At the r2SCAN+rVV10 level, BaHgTe$_2$ (No. 12) shows a density of 6.26 g/cm³, an energy above competing phases of 134 meV/atom and a cohesive energy of 3.00 eV/atom.
According to r2SCAN, Ni3InC (Pm-3m) has a density of 8.90 g/cm³, a cohesive energy of 4.84 eV/atom and a states at Fermi level of 0.42 per eV per atom.
At the r2SCAN+U level, Ba$_4$Co$_3$O$_9$ (No. 8) shows a density of 6.30 g/cm³.
According to r2SCAN, Na$_3$(BF$_4$)F$_2$ (No. 12) has a density of 2.53 g/cm³, an energy above competing phases of 111 meV/atom and a cohesive energy of 4.45 eV/atom.
According to r2SCAN, Gd$_4$AuBi$_3$ (No. 221) has a density of 9.63 g/cm³, an energy above competing phases of 115 meV/atom, a cohesive energy of 4.22 eV/atom and a states at Fermi level of 0.26 per eV per atom.
At the r2SCAN+rVV10 level, MoO$_2$F (No. 63) shows a density of 4.86 g/cm³, an energy above competing phases of 109 meV/atom and a cohesive energy of 5.41 eV/atom.
At the r2SCAN+rVV10 level, TlLaO$_2$ (No. 166) shows a density of 8.22 g/cm³, an energy above competing phases of 116 meV/atom and a cohesive energy of 5.55 eV/atom.
According to r2SCAN, Ba2MnTaO6 (I4/mmm) has a density of 7.49 g/cm³, an energy above competing phases of 3 meV/atom and a cohesive energy of 6.26 eV/atom.
According to r2SCAN, MnFe2IrO8 (Imm2) has a density of 6.80 g/cm³, an energy above competing phases of 20 meV/atom, a cohesive energy of 4.96 eV/atom and a states at Fermi level of 0.25 per eV per atom.
According to PBE, LiCr$_2$VO$_6$ (No. 146) has a density of 4.43 g/cm³, an energy above competing phases of 66 meV/atom and a cohesive energy of 5.51 eV/atom.
At the r2SCAN level, LuHfTaB$_6$ (No. 191) shows a density of 11.22 g/cm³, a cohesive energy of 7.12 eV/atom and a states at Fermi level of 0.09 per eV per atom.
At the PBE level, BaCl$_3$ (No. 221) (no spin) shows a density of 3.79 g/cm³, a cohesive energy of 3.21 eV/atom and a states at Fermi level of 2.19 per eV per atom.
According to r2SCAN, Li$_3$Ni$_3$MnO$_8$ (No. 12) has a density of 4.72 g/cm³, an energy above competing phases of 47 meV/atom and a cohesive energy of 4.62 eV/atom.
At the r2SCAN level, NiPtAl (P-3m1) shows a density of 11.86 g/cm³, an energy above competing phases of 62 meV/atom, a cohesive energy of 5.34 eV/atom and a states at Fermi level of 0.44 per eV per atom.
According to r2SCAN+rVV10, Y(OH)F$_2$·H$_2$O (No. 62) has a density of 3.79 g/cm³ and a cohesive energy of 4.88 eV/atom.
According to r2SCAN, U$_2$ReC$_2$ (No. 139) has a density of 15.19 g/cm³, a cohesive energy of 6.92 eV/atom and a states at Fermi level of 1.07 per eV per atom.
According to r2SCAN, BaGeN$_2$ (No. 64) has a density of 5.96 g/cm³ and a cohesive energy of 4.56 eV/atom.
At the r2SCAN+rVV10 level, YH$_2$BO$_4$ (No. 43) shows a density of 4.16 g/cm³, an energy above competing phases of 18 meV/atom and a cohesive energy of 5.86 eV/atom.
At the r2SCAN+rVV10 level, LuBi$_2$O$_4$Br (No. 123) shows a density of 9.11 g/cm³, an energy above competing phases of -59 meV/atom and a cohesive energy of 5.03 eV/atom.
At the r2SCAN+rVV10 level, Bi$_2$GeTe$_4$ (No. 166) shows a density of 7.31 g/cm³ and a cohesive energy of 2.93 eV/atom. In the lab, it shows a density of 7.512 g/cm³ (trigonal, calculated from X-ray cell).
According to r2SCAN+U+rVV10, CoO4Re (Immm, #71) has a density of 8.06 g/cm³ and an energy above competing phases of 11 meV/atom.
At the r2SCAN+rVV10 level, UAsTe (I4/mmm) shows a density of 9.50 g/cm³, an energy above competing phases of -53 meV/atom, a cohesive energy of 4.85 eV/atom and a states at Fermi level of 0.73 per eV per atom. In experiments on it, the density is 9.836 g/cm³ (UGeTe type, X-ray diffraction).
At the r2SCAN+U level, MnO (manganese(II) oxide) (No. 108) shows a density of 3.95 g/cm³ and an energy above competing phases of 89 meV/atom. When MnO (manganosite, Fm-3m) is measured, the density is 5.365 g/cm³ (from cell volume).
According to r2SCAN, Li$_2$FeVO$_4$ (No. 8) has a density of 4.43 g/cm³ and an energy above competing phases of 54 meV/atom.